Within r2SCAN, MnNi2Pt in P4/mmm is found to have a site-projected magnetic moment of Mn of 3.73 μB, a site-projected magnetic moment of Ni of 0.79 μB and a site-projected magnetic moment of Pt of 0.29 μB.